Calculated properties

PBEsol gives barium lanthanum beryllium oxide (BaLa2BeO5) (I4/mcm) a formation energy of -3.15 eV per atom.
r2SCAN predicts that beryllium vanadium oxide (BeV2O6) (C2) has a formation energy of -2.59 eV per atom.
r2SCAN+rVV10 predicts that SnBrCl (Pnma) has a formation energy of -1.03 eV per atom.
HSE06+D3 predicts that Si5H3Cl (P3) has a formation energy of -0.12 eV per atom.
r2SCAN predicts that Na2SbO(PO4) (P4/nmm) has a formation energy of -2.09 eV per atom.
r2SCAN gives potassium platinum phosphide (K2PtP2) (Cmcm) a formation energy of -0.67 eV per atom.
r2SCAN+rVV10 predicts that potassium mercury arsenide (KHgAs) (P63/mmc) has a formation energy of -0.45 eV per atom.
r2SCAN predicts that intermetallic LuRuZn2 (Fm-3m) has a formation energy of -0.20 eV per atom.